Crystal, Symmetry, Method, Remark, Net moment [μB per atom]
Cu2GeSeS2, Imm2, r2SCAN+rVV10, -, 0.00
VCl3·6H2O, P21/c, r2SCAN+rVV10, the magnetic order is undecided, 0.09
titanium niobium molybdenum boride Ti₃Nb₂MoB₄, Amm2, r²SCAN, -, 0.00
CuAl3As2Se2, P-4m2, r2SCANh, -, 0.00
intermetallic TiCo₇, Fm-3m, r²SCAN, -, 1.32
CuNi7S16, R-3, r²SCAN, -, 0.09
hafnium selenide Hf₃Se₅, P31m, vdW-DF-cx, the magnetic order is undecided, 0.13
scandium niobium oxide ScNb₂O₆, P2₁/c, r²SCAN, the magnetic order is undecided, 0.10